Calculated properties

Formula; Space group; Functional; Result
silver copper zirconium sulfide (AgCuZrS3); Cmcm, no. 63; r2SCAN; "a-axis electron effective mass 0.32 mₑ; electron effective mass along b 1.8 mₑ; effective electron mass in the c direction 7.2 mₑ"
CuHO5STl; P21/m, no. 11; r2SCAN+rVV10; "effective electron mass at 5° to the ab-plane normal 18 mₑ; electron effective mass along b 42 mₑ"
cesium calcium fluoride (Cs4Ca3F10); I4/mmm, no. 139; r2SCAN; "me* (∥ ab) 0.50 mₑ; effective electron mass in the c direction 1.4 mₑ"
monoclinic promethia; -; r2SCAN; "conduction-band effective mass at 15° from [10−1] 0.75 mₑ; conduction-band effective mass at 12° from [101] 1.5 mₑ; electron effective mass along b 2.8 mₑ"
manganese protactinium bromide (MnPaBr6); R-3, no. 148; r2SCAN+U+rVV10; "me* (∥ ab) 7.3 mₑ; effective electron mass in the c direction 4.2 mₑ"
cesium terbium magnesium telluride (CsTbMgTe3); Cmcm, no. 63; r2SCAN+rVV10; "a-axis electron effective mass 0.24 mₑ; effective electron mass in the c direction 1.0 mₑ; electron effective mass along b 1.5 mₑ"
barium lanthanum rhenium nitride (BaLaReN4); P21/m, no. 11; r2SCAN; "effective electron mass at 4° to the c direction 0.80 mₑ; electron effective mass along b 0.92 mₑ; electron effective mass at 4° from the normal to the bc plane 6.1 mₑ"
KCN7; P21/c; r2SCAN; "electron effective mass along b 2.9 mₑ; effective electron mass at 2° to the c direction 14 mₑ"
BrCl2Sc2; C2/m, no. 12; r2SCAN+rVV10; "electron effective mass along b 1.4 mₑ; effective electron mass at 2° to the c direction 2.6 mₑ; electron effective mass at 2° from the normal to the bc plane 6.2 mₑ"
disilver sulfate; I-42m, no. 121; r2SCAN; "me* (∥ ab) 0.45 mₑ; effective electron mass in the c direction 0.64 mₑ"
RaLuFe4O7; P1; r2SCAN+U; "effective mass of electrons at an angle of 4° to the crystallographic b axis 21 mₑ; electron effective mass in a direction tilted 5 degrees from the a axis 38 mₑ"
C18H12N2O2Pt; P21/c, no. 14; r2SCAN+rVV10; "electron effective mass along b 8.1 mₑ; electron effective mass in a direction tilted 11 degrees from the a axis 8.7 mₑ; effective electron mass at 11° to the ab-plane normal 16 mₑ"